Computed values

| Crystal | Symmetry | System | Theory | Result |
|---|---|---|---|---|
| Sn2SO5 | P-421c | - | GGA-PBEsol | lowest optical phonon at the zone centre (negative if imaginary) 21.86 cm⁻¹ |
| FHOSr | P6₃mc | - | ωB97X | computed band gap 11.2 eV |
| neodymium rhodium germanide NdRh₆Ge₄ | P6̄m2 | at a pressure of 16 GPa | SG4 | volume 14 Å³ per atom |
| ordered In₀.₈Ga₀.₂Sb | I4̄ | - | r²SCAN | shear modulus (Hill average) 24.21 GPa; Young's modulus (Hill average) 61.55 GPa; elastic constant C11 72.16 GPa; elastic constant C12 28.50 GPa; elastic constant C13 33.92 GPa; elastic constant C33 67.06 GPa |